Relaxed structures from a DFT study of W on Hf's site near the interface of amorphous HfO2 on amorphous InGaZn4O7

They can include metastable forms and reference structures, such as a clean host or a free molecule. Learned potentials proposed many of the starting structures, and made any amorphous part.

A periodic cell (Ga11Hf39In11O157WZn44, charge +2), relaxed in HSE06:
263
Lattice="11 0 0 0 11 0 0 0 26.5684" pbc="T T T"
O 3.069 6.439 0.482
O 0.095 7.13 0.596
In 1.475 2.612 0.875
O 6.788 8.997 0.898
O 9.752 9.506 0.978
O 1.908 10.052 1.125
Zn 0.11 10.888 1.057
Zn 7.378 7.158 1.165
Zn 2.867 8.392 1.173
O 6.185 5.611 1.266
O 1.357 4.581 1.419
O 5.198 0.014 1.517
Zn 5.928 1.839 1.455
In 7.989 10.534 1.585
Zn 4.399 6.013 1.889
O 10.856 1.644 2.033
Zn 3.322 0.101 2.07
Zn 10.22 7.898 2.232
O 7.803 1.452 2.326
O 2.614 1.884 2.472
Zn 5.536 9.211 2.465
O 5.357 3.313 2.561
O 8.871 4.152 2.687
Zn 6.896 4.42 2.684
O 4.192 7.883 2.691
Ga 9.284 2.395 2.782
O 8.454 7.265 2.815
Zn 1.471 5.236 3.187
O 3.454 5.515 3.592
O 7.043 9.963 3.571
Zn 0.98 1.885 3.733
In 3.715 3.259 3.724
O 0.103 6.526 3.696
O 3.956 10.577 3.949
O 10.284 9.185 3.963
In 9.02 5.708 4.143
Zn 5.753 0.236 4.372
O 1.715 3.588 4.407
Ga 3.702 7.212 4.399
Zn 8.209 8.676 4.42
O 9.953 1.9 4.506
O 7.05 4.905 4.607
O 2.201 8.371 4.618
Zn 10.125 10.965 4.715
Ga 0.414 7.956 4.822
O 4.985 2.102 5.02
O 1.281 0.341 5.101
Ga 2.74 10.073 5.171
Zn 6.327 3.397 5.49
O 5.041 7.476 5.608
O 8.231 7.205 5.686
Zn 0.976 4.661 5.918
O 9.983 4.952 5.873
Zn 6.468 6.187 6.036
Zn 9.528 3.054 6.104
O 8.883 10.485 6.117
O 6 10.881 6.367
O 2.206 6.022 6.46
O 0.026 7.944 6.605
Ga 1.172 1.342 6.672
Zn 4.643 1.314 6.749
O 7.733 2.457 6.747
Zn 5.335 9.018 6.76
Ga 7.651 0.551 6.949
O 0.412 2.966 6.937
O 5.356 4.583 6.896
O 3.343 9.625 6.88
In 9.416 6.556 7.323
Zn 10.116 9.579 7.327
O 2.837 1.19 7.447
Zn 3.668 5.289 7.452
Zn 1.862 7.543 7.658
O 0.176 0.226 7.751
O 7.626 5.538 8.054
In 6.591 3.69 8.417
O 6.305 8.351 8.385
O 5.26 2.059 8.46
Ga 2.657 10.46 8.481
Zn 0.627 3.898 8.71
O 10.672 5.594 8.734
O 9.337 8.407 8.731
O 7.697 0.279 8.76
O 2.592 4.135 8.939
O 3.517 6.892 8.883
O 1.518 9.036 8.888
Zn 3.324 2.35 9.167
Ga 0.267 0.904 9.466
Zn 4.601 8.378 9.488
Zn 5.731 0.591 9.609
In 6.703 6.492 9.641
O 4.2 10.274 9.621
O 10.696 2.574 9.815
In 7.654 9.361 9.805
O 2.057 0.769 9.874
O 5.367 4.903 10.097
In 10.871 8.903 10.194
Zn 8.249 1.349 10.429
O 7.364 3.119 10.419
In 3.332 5.495 10.414
O 10.166 10.843 10.425
Ga 10.248 5.931 10.457
O 8.407 6.126 10.883
O 6.015 8.033 10.914
O 4.136 2.058 10.978
O 0.494 7.148 11.053
O 6.878 10.992 11.096
Zn 5.586 3.336 11.375
In 3.397 0.028 11.537
O 8.885 8.854 11.474
Zn 8.393 4.292 11.634
Zn 10.692 2.654 11.748
O 10.409 4.575 11.702
O 1.703 9.823 11.942
O 2.362 4.588 12.096
O 3.734 6.91 12.093
Zn 2.031 7.936 12.107
O 9.088 1.547 12.275
Zn 2.832 2.74 12.342
Zn 9.436 10.566 12.253
Zn 8.301 7.359 12.544
Ga 5.179 7.981 12.652
O 4.707 9.831 12.731
Zn 0.621 5.38 13.033
Zn 6.464 10.738 12.955
O 0.976 2.197 13.101
O 5.022 3.943 13.224
O 3.568 1.26 13.438
O 6.558 6.95 13.432
O 8.147 4.025 13.547
Zn 3.595 5.351 13.455
Zn 1.087 10.505 13.642
O 1.425 7.071 13.728
O 6.512 1.57 13.809
Ga 8.257 2.195 13.843
O 9.565 6.564 13.843
O 10.214 9.825 13.864
Zn 6.458 4.983 14.051
O 7.216 9.543 14.321
Zn 10.74 7.984 14.37
O 0.067 4.166 14.571
Hf 4.825 2.179 14.72
O 4.584 8.095 14.68
Zn 4.195 10.124 14.71
O 2.3 9.592 14.888
W 1.005 2.497 14.987
O 9.293 1.354 15.08
O 1.087 0.699 15.218
Hf 9.343 5.172 15.303
O 3.15 5.646 15.311
O 2.662 3.02 15.415
Hf 2.612 7.588 15.397
Hf 8.812 10.245 15.43
Hf 6.593 7.767 15.528
O 7.346 5.827 15.63
O 4.85 0.559 15.945
O 5.266 3.734 15.99
O 0.701 7.784 16.141
O 8.534 8.268 16.147
O 8.312 3.67 16.19
O 0.09 2.592 16.541
O 10.395 9.892 16.596
O 7.683 0.396 16.69
Hf 1.408 10.098 16.833
O 5.333 6.472 16.939
O 5.946 9.014 17.021
Hf 3.623 4.679 17.061
O 9.831 5.909 17.068
O 2.993 8.679 17.12
Hf 8.925 2.054 17.227
Hf 6.761 4.665 17.396
Hf 10.185 7.913 17.524
Hf 5.912 0.011 17.687
O 1.939 0.648 17.864
Hf 4.537 7.89 18.165
O 3.004 6.196 18.301
O 10.141 0.848 18.38
O 7.429 2.89 18.385
O 2.474 3.507 18.373
Hf 0.856 2.156 18.528
O 5.043 4.318 18.456
O 10.178 3.412 18.563
O 0.646 9.159 18.585
O 7.694 5.885 18.74
O 4.711 9.855 18.934
O 5.038 1.449 19.046
O 8.862 8.674 18.973
O 0.113 6.681 19.15
O 7.372 0.295 19.161
Hf 9.533 5.142 19.289
Hf 9.178 10.635 19.704
O 5.632 7.45 19.848
Hf 4.171 3.15 19.876
Hf 1.777 5.824 20.01
Hf 7.651 7.711 20.327
Hf 7.22 2.119 20.438
Hf 4.418 0.019 20.525
O 0.76 2.027 20.517
Hf 1.112 8.975 20.463
O 2.719 7.59 20.591
O 8.588 3.806 20.68
O 2.427 10.421 20.695
O 10.984 4.749 20.809
O 9.005 1.277 20.898
O 3.036 4.51 20.857
O 5.784 3.503 21.007
O 9.013 6.486 20.955
O 10.781 10.374 21.05
O 3.424 1.7 21.17
O 8.182 9.524 21.316
O 6.142 0.618 21.448
Hf 10.156 2.842 21.532
Hf 4.657 7.495 21.681
O 4.814 9.539 21.848
Hf 1.692 0.873 21.998
O 0.012 7.997 22.056
O 6.657 7.773 22.243
O 1.502 6.005 22.274
O 4.869 5.644 22.403
Hf 10.225 5.951 22.479
O 7.489 2.536 22.708
Hf 6.626 10.098 22.71
O 10.858 1.212 22.949
O 1.684 3.112 22.908
Hf 6.423 4.192 22.945
Hf 2.985 4.593 22.934
Hf 10.03 9.976 22.995
O 1.432 9.808 23.099
O 10.236 4.02 23.214
O 8.089 5.599 23.307
O 3.608 7.804 23.403
Hf 1.574 7.736 23.476
O 8.336 10.965 23.531
O 4.606 3.428 23.646
O 9.004 8.342 23.847
O 2.419 0.958 23.914
O 5.745 0.589 24.265
Hf 7.324 7.234 24.253
Hf 0.522 2.493 24.545
O 0.003 6.726 24.493
O 6.228 8.982 24.496
Hf 7.697 1.573 24.629
O 2.551 5.752 24.624
Hf 4.061 1.938 24.933
Zn 9.145 4.144 24.938
O 10.764 9.847 24.935
O 7.229 3.687 24.954
O 5.721 6.128 25.042
O 9.522 2.135 25.07
Hf 1.876 10.443 25.216
Hf 4.018 7.162 25.308
O 2.03 8.368 25.369
O 2.413 3.01 25.608
O 0.01 4.158 25.727
Hf 10.015 8.162 25.752
O 3.721 0.098 25.856
O 8.347 7.068 26.015
Hf 5.616 10.248 26.045
O 0.826 1.003 26.092
O 7.333 0.431 26.319
Zn 5.985 4.451 26.251
Hf 1.201 5.692 26.284
O 5.202 2.648 26.383
O 4.439 8.63 26.52

A periodic cell (Ga11Hf39In11O157WZn44, charge +1, net moment 1 μB), relaxed in HSE06:
263
Lattice="11 0 0 0 11 0 0 0 26.5684" pbc="T T T"
O 4.402 8.626 0.058
O 10.955 7.134 0.54
O 2.957 6.487 0.599
In 1.502 2.54 0.837
O 6.779 8.992 0.884
O 9.72 9.517 0.886
Zn 0.158 10.819 1.039
Zn 7.338 7.124 1.097
O 6.166 5.565 1.305
Zn 2.861 8.402 1.335
Zn 5.891 1.817 1.422
O 1.316 4.502 1.446
O 1.868 9.994 1.45
In 7.988 10.535 1.548
O 5.162 10.998 1.496
Zn 4.401 6.025 1.921
O 10.877 1.614 2.001
Zn 3.321 0.083 2.158
Zn 10.176 7.933 2.184
O 7.816 1.454 2.267
O 2.629 1.889 2.47
Zn 5.553 9.197 2.464
O 5.384 3.255 2.59
Ga 9.305 2.375 2.744
O 8.887 4.134 2.68
Zn 6.908 4.385 2.695
O 8.43 7.25 2.776
O 4.245 7.852 2.78
Zn 1.472 5.192 3.207
O 3.452 5.479 3.61
O 7.058 9.973 3.561
Zn 0.984 1.865 3.714
In 3.731 3.239 3.741
O 0.109 6.509 3.666
O 10.274 9.166 3.928
O 3.985 10.572 4.004
In 9.034 5.704 4.119
Zn 5.778 0.229 4.397
O 1.726 3.554 4.43
Zn 8.207 8.655 4.391
O 9.959 1.88 4.48
Ga 3.703 7.156 4.469
O 7.076 4.883 4.62
O 2.207 8.343 4.619
Zn 10.135 10.943 4.707
Ga 0.412 7.942 4.788
O 5.001 2.087 5.042
O 1.281 0.316 5.099
Ga 2.739 10.044 5.181
Zn 6.348 3.377 5.498
O 8.259 7.193 5.667
O 5.053 7.426 5.665
Zn 1.003 4.652 5.935
O 10.009 4.944 5.856
Zn 9.544 3.046 6.083
Zn 6.504 6.156 6.067
O 8.913 10.458 6.123
O 2.259 6.018 6.437
O 6.017 10.866 6.386
O 0.045 7.93 6.58
Ga 1.183 1.33 6.667
O 7.755 2.432 6.748
Zn 4.66 1.308 6.772
Zn 5.354 9 6.765
O 0.423 2.956 6.94
O 5.361 4.539 6.909
O 3.334 9.567 6.887
Ga 7.682 0.524 6.951
In 9.446 6.548 7.311
O 2.848 1.159 7.433
Zn 10.155 9.559 7.352
Zn 3.684 5.27 7.5
Zn 1.905 7.55 7.638
O 0.176 0.23 7.752
O 7.639 5.521 8.018
In 6.589 3.661 8.428
O 6.34 8.34 8.371
O 5.253 2.027 8.507
Ga 2.664 10.441 8.473
Zn 0.642 3.872 8.728
O 10.678 5.566 8.731
O 7.715 0.254 8.76
O 9.385 8.385 8.757
O 2.604 4.124 8.948
O 3.518 6.87 8.908
O 1.508 9.027 8.879
Zn 3.326 2.336 9.212
Ga 0.269 0.897 9.472
Zn 4.632 8.352 9.474
Zn 5.776 0.523 9.585
In 6.731 6.458 9.621
O 4.217 10.252 9.596
O 10.711 2.565 9.845
In 7.701 9.331 9.814
O 2.067 0.743 9.853
O 5.372 4.884 10.07
In 10.922 8.909 10.266
Zn 8.271 1.342 10.447
O 7.37 3.103 10.415
O 10.148 10.848 10.423
In 3.33 5.477 10.468
Ga 10.263 5.905 10.456
O 8.425 6.104 10.889
O 6.062 7.988 10.877
O 4.066 2.099 11.057
O 0.507 7.108 11.09
O 6.917 10.974 11.099
Zn 5.574 3.33 11.376
O 8.937 8.844 11.5
In 3.391 10.995 11.516
Zn 8.42 4.25 11.63
O 10.423 4.544 11.719
Zn 10.752 2.613 11.802
O 1.665 9.813 11.932
O 2.309 4.597 12.11
O 3.739 6.886 12.12
Zn 2.082 7.957 12.129
O 9.08 1.572 12.32
Zn 9.413 10.587 12.262
Zn 2.741 2.669 12.432
Zn 8.326 7.352 12.551
Ga 5.187 7.964 12.595
O 4.741 9.763 12.611
Zn 0.577 5.498 13.003
Zn 6.416 10.786 12.96
O 0.992 1.862 13.063
O 5.109 4.001 13.199
O 6.566 7.03 13.438
O 3.71 0.986 13.459
O 8.181 4.081 13.557
Zn 3.505 5.198 13.591
Zn 1.077 10.828 13.604
O 6.542 1.62 13.814
O 1.422 7.143 13.753
Ga 8.28 2.251 13.891
O 9.622 6.598 13.86
O 10.246 9.97 13.895
Zn 6.484 5.077 13.983
O 7.231 9.603 14.298
Zn 10.757 8.105 14.353
O 2.874 3.19 14.498
O 10.994 4.133 14.632
Zn 4.08 10.287 14.603
Hf 4.812 2.249 14.691
O 4.543 8.238 14.716
O 2.166 9.793 14.916
W 1.136 2.688 15.013
O 9.325 1.512 15.212
Hf 9.268 5.215 15.324
O 3.117 5.776 15.424
Hf 2.607 7.73 15.39
Hf 8.803 10.313 15.422
Hf 6.561 7.868 15.534
O 1.042 1.006 15.597
O 7.306 5.9 15.603
O 4.779 0.7 16.016
O 5.095 3.789 16.038
O 0.689 7.892 16.143
O 8.527 8.343 16.123
O 8.17 3.732 16.202
O 7.565 0.44 16.575
O 10.351 9.98 16.64
O 1.758 3.35 16.754
Hf 1.377 10.243 16.906
O 5.41 6.594 16.988
O 5.913 9.116 17.021
Hf 3.378 4.663 17.12
O 9.814 5.995 17.054
O 2.955 8.796 17.143
Hf 8.724 2.076 17.245
Hf 6.608 4.737 17.372
Hf 10.19 7.973 17.499
Hf 5.852 0.089 17.671
O 1.942 0.74 18.037
O 10.213 3.506 18.065
Hf 4.508 7.946 18.169
O 10.151 1.014 18.296
O 7.249 2.908 18.342
O 2.982 6.27 18.301
Hf 0.87 2.325 18.496
O 4.885 4.316 18.478
O 0.54 9.26 18.622
O 7.7 5.861 18.712
O 8.834 8.689 18.925
O 7.472 0.34 19.029
O 4.72 9.912 18.962
O 2.314 3.839 19.117
O 5.084 1.524 19.19
Hf 9.568 5.129 19.174
O 0.18 6.697 19.177
Hf 9.302 10.647 19.603
O 5.637 7.449 19.821
Hf 4.178 3.268 20.062
Hf 1.805 5.694 20.051
Hf 7.199 2.049 20.344
Hf 7.675 7.71 20.271
O 8.642 3.677 20.403
O 0.624 2.041 20.492
Hf 1.134 8.893 20.451
Hf 4.378 0.029 20.555
O 2.715 7.575 20.63
O 2.413 10.406 20.609
O 10.939 4.68 20.739
O 8.971 1.175 20.856
O 8.97 6.421 20.925
O 10.855 10.396 21.029
O 5.872 3.468 21.093
O 3.347 1.73 21.167
O 3.489 4.951 21.18
O 8.332 9.552 21.272
O 6.159 0.564 21.436
Hf 10.014 2.785 21.568
Hf 4.697 7.423 21.667
Hf 1.59 0.829 21.865
O 4.734 9.476 21.864
O 10.957 7.989 22.031
O 6.723 7.998 22.136
O 1.378 5.932 22.306
Hf 10.19 5.922 22.467
O 5.714 5.918 22.617
O 7.801 2.566 22.657
Hf 6.621 10.051 22.686
O 1.658 3.165 22.896
Hf 9.92 9.897 22.862
O 10.828 1.169 22.955
Hf 6.501 4.107 22.971
O 1.545 9.733 22.98
Hf 2.864 4.615 23.111
O 10.269 3.974 23.206
O 3.563 7.362 23.343
O 8.25 5.517 23.427
Hf 1.528 7.702 23.45
O 8.294 10.914 23.539
O 4.577 3.505 23.614
O 2.42 0.967 23.767
O 8.853 8.298 23.771
Hf 7.118 7.115 24.089
O 5.72 0.636 24.233
Hf 0.478 2.487 24.516
O 10.945 6.748 24.465
O 6.086 8.936 24.465
Hf 7.731 1.527 24.627
O 2.43 5.707 24.794
O 10.766 9.719 24.765
Hf 4.062 1.897 24.854
Zn 9.102 4.176 24.895
O 7.154 3.598 24.955
Hf 1.838 10.447 24.989
O 9.511 2.13 25.115
O 5.606 6.14 25.226
O 2.13 8.43 25.263
Hf 3.909 7.166 25.418
O 2.365 2.95 25.54
Hf 9.851 8.128 25.646
O 10.956 4.144 25.73
O 3.659 0.05 25.765
O 8.192 7.031 25.898
O 0.822 0.916 26.031
Hf 5.561 10.208 26.038
O 7.284 0.405 26.29
Zn 5.9 4.425 26.257
O 5.081 2.637 26.383
Hf 1.087 5.663 26.378

A periodic cell (Ga11Hf39In11O157WZn44), relaxed in HSE06:
263
Lattice="11 0 0 0 11 0 0 0 26.5684" pbc="T T T"
O 4.372 8.598 0.066
O 10.935 7.112 0.529
O 2.935 6.451 0.606
In 1.511 2.513 0.836
O 6.737 8.963 0.913
O 9.697 9.494 0.878
Zn 7.329 7.107 1.116
Zn 0.126 10.804 1.053
O 6.156 5.552 1.293
O 1.873 9.981 1.315
Zn 5.893 1.788 1.434
O 1.284 4.47 1.426
Zn 2.862 8.365 1.414
O 5.162 10.973 1.501
In 7.963 10.492 1.583
O 10.878 1.589 1.987
Zn 4.41 6.019 1.959
Zn 3.309 0.053 2.133
Zn 10.168 7.911 2.184
O 7.818 1.431 2.256
O 2.637 1.859 2.451
Zn 5.518 9.144 2.539
O 5.389 3.243 2.557
O 8.897 4.12 2.635
Ga 9.304 2.36 2.735
Zn 6.916 4.367 2.682
O 8.424 7.237 2.763
O 4.197 7.804 2.83
Zn 1.465 5.164 3.185
O 3.448 5.41 3.577
O 0.116 6.512 3.619
O 7.044 9.951 3.565
Zn 0.984 1.847 3.71
In 3.745 3.213 3.735
O 10.269 9.165 3.892
O 3.986 10.559 3.979
In 9.052 5.689 4.095
Zn 5.779 0.237 4.388
O 1.726 3.531 4.399
Zn 8.222 8.672 4.425
O 9.966 1.874 4.464
O 2.186 8.353 4.545
O 7.106 4.868 4.59
Ga 3.596 7.022 4.601
Zn 10.153 10.938 4.703
Ga 0.406 7.945 4.756
O 5.031 2.074 5.018
O 1.279 0.297 5.08
Ga 2.741 10.02 5.158
Zn 6.393 3.36 5.486
O 8.298 7.178 5.641
O 5.074 7.397 5.628
O 10.079 4.949 5.819
Zn 1.076 4.672 5.896
Zn 6.536 6.143 6.046
Zn 9.591 3.053 6.075
O 8.917 10.394 6.089
O 2.425 6.092 6.212
O 6.023 10.845 6.373
Ga 1.205 1.323 6.649
O 0.113 7.927 6.566
O 7.799 2.403 6.714
Zn 5.382 8.969 6.712
Zn 4.7 1.322 6.765
Ga 7.708 0.496 6.918
O 0.481 2.97 6.914
O 5.407 4.524 6.882
O 3.289 9.467 6.873
In 9.493 6.538 7.281
Zn 10.195 9.555 7.337
O 2.88 1.099 7.385
Zn 3.736 5.29 7.453
Zn 2.028 7.67 7.524
O 0.154 0.263 7.737
O 7.705 5.499 7.978
O 6.373 8.323 8.322
In 6.66 3.636 8.393
O 5.271 2.028 8.506
Ga 2.699 10.447 8.468
O 7.746 0.246 8.738
Zn 0.681 3.859 8.704
O 10.728 5.555 8.704
O 9.421 8.378 8.741
O 3.517 6.891 8.826
O 2.643 4.142 8.871
O 1.53 9.056 8.901
Zn 3.364 2.357 9.18
Zn 4.665 8.356 9.396
Zn 5.835 0.508 9.548
Ga 0.304 0.905 9.465
In 6.756 6.449 9.558
O 4.257 10.258 9.582
O 2.11 0.781 9.829
In 7.729 9.321 9.785
O 10.777 2.581 9.88
O 5.382 4.912 10.071
In 10.921 8.896 10.238
Zn 8.321 1.356 10.42
O 7.399 3.105 10.427
In 3.341 5.502 10.406
Ga 10.267 5.887 10.407
O 10.185 10.864 10.432
O 6.093 8.016 10.827
O 8.443 6.112 10.873
O 4.07 2.142 11.063
O 0.527 7.085 11.104
O 6.979 10.986 11.104
Zn 5.593 3.366 11.349
In 3.453 0.044 11.49
O 8.975 8.846 11.503
Zn 8.432 4.262 11.624
O 10.434 4.57 11.747
Zn 10.793 2.647 11.828
O 1.724 9.896 11.952
O 2.309 4.658 12.109
O 3.772 6.918 12.129
Zn 2.157 8.045 12.062
Zn 9.417 10.602 12.244
O 9.137 1.605 12.331
Zn 2.758 2.74 12.383
Zn 8.357 7.339 12.517
Ga 5.24 8.003 12.501
O 4.764 9.792 12.639
Zn 0.635 5.717 12.801
Zn 6.45 10.802 12.945
O 1.026 1.934 13.202
O 5.111 4.025 13.217
O 6.575 7.081 13.431
O 3.721 1.043 13.486
Zn 3.547 5.301 13.547
O 8.193 4.117 13.578
Zn 1.089 10.837 13.58
O 1.447 7.293 13.715
O 6.558 1.635 13.816
Ga 8.29 2.276 13.861
O 9.66 6.61 13.858
O 10.251 10.021 13.909
Zn 6.487 5.125 13.952
O 7.206 9.63 14.348
Zn 10.748 8.153 14.351
O 2.869 3.234 14.465
Zn 4.094 10.334 14.613
Hf 4.853 2.272 14.684
O 10.922 4.015 14.807
O 4.535 8.306 14.794
O 2.147 9.932 14.99
W 1.21 2.772 15.061
O 9.229 1.493 15.221
Hf 9.229 5.259 15.324
O 3.073 5.83 15.412
Hf 2.604 7.794 15.37
Hf 8.802 10.337 15.439
Hf 6.556 7.919 15.518
O 7.275 5.939 15.615
O 0.876 1.19 15.751
O 4.815 0.728 16.032
O 5.066 3.809 16.051
O 0.681 7.916 16.139
O 8.537 8.346 16.121
O 8.154 3.766 16.224
O 7.586 0.402 16.668
O 1.829 3.411 16.713
O 10.347 10.003 16.669
O 5.294 6.511 17.01
Hf 1.363 10.259 16.957
O 9.804 6.005 17.059
O 5.928 9.08 17.073
Hf 8.728 2.092 17.229
Hf 3.441 4.798 17.155
O 2.933 8.811 17.162
Hf 6.596 4.725 17.378
Hf 10.188 7.977 17.505
Hf 5.842 0.082 17.706
O 10.236 3.514 18.04
O 1.944 0.774 18.062
Hf 4.487 7.949 18.182
O 10.112 1.025 18.341
O 7.223 2.852 18.325
O 2.975 6.318 18.39
O 4.89 4.314 18.515
Hf 0.842 2.324 18.561
O 0.553 9.241 18.635
O 7.681 5.843 18.703
O 8.832 8.669 18.942
O 4.672 9.916 18.973
O 7.399 0.271 19.112
O 2.281 3.853 19.12
O 5.062 1.517 19.213
Hf 9.553 5.129 19.177
O 0.158 6.681 19.188
Hf 9.255 10.634 19.629
O 5.614 7.456 19.835
Hf 4.148 3.26 20.076
Hf 1.759 5.68 20.112
Hf 7.654 7.714 20.296
Hf 7.162 2.029 20.35
O 8.626 3.649 20.366
O 0.58 2.026 20.514
Hf 1.107 8.893 20.484
Hf 4.35 0.024 20.578
O 2.385 10.407 20.641
O 10.906 4.664 20.746
O 2.659 7.562 20.73
O 8.929 1.157 20.88
O 8.933 6.4 20.933
O 10.818 10.385 21.041
O 5.847 3.453 21.103
O 3.312 1.728 21.173
O 3.451 4.913 21.213
O 8.304 9.535 21.287
O 6.116 0.572 21.477
Hf 9.954 2.775 21.594
Hf 4.677 7.41 21.69
Hf 1.562 0.825 21.908
O 4.712 9.467 21.876
O 10.935 7.957 22.027
O 6.697 7.991 22.158
O 1.347 5.878 22.328
Hf 10.15 5.921 22.498
O 5.704 5.898 22.603
O 7.805 2.582 22.651
Hf 6.595 10.048 22.713
O 1.616 3.089 22.89
Hf 9.912 9.882 22.892
O 10.791 1.146 22.977
Hf 6.473 4.093 22.985
O 1.48 9.708 22.995
Hf 2.817 4.547 23.138
O 10.239 3.967 23.215
O 8.226 5.507 23.443
O 3.564 7.352 23.369
Hf 1.526 7.671 23.438
O 8.278 10.909 23.545
O 4.553 3.475 23.613
O 2.426 0.901 23.779
O 8.842 8.281 23.773
Hf 7.093 7.107 24.109
O 5.71 0.615 24.236
Hf 0.436 2.461 24.542
O 10.924 6.739 24.453
O 6.083 8.928 24.482
Hf 7.702 1.501 24.658
O 2.405 5.678 24.789
O 10.735 9.723 24.797
Hf 4.053 1.86 24.861
Zn 9.072 4.162 24.911
O 7.13 3.576 24.96
Hf 1.825 10.411 25.042
O 9.479 2.116 25.138
O 5.584 6.112 25.216
O 2.099 8.388 25.256
Hf 3.881 7.132 25.447
O 2.349 2.936 25.513
O 10.93 4.134 25.717
Hf 9.834 8.117 25.66
O 3.653 0.031 25.785
O 8.169 7.026 25.902
O 0.802 0.911 26.026
Hf 5.546 10.174 26.081
O 7.282 0.364 26.296
Zn 5.878 4.399 26.278
O 5.075 2.601 26.376
Hf 1.07 5.645 26.383
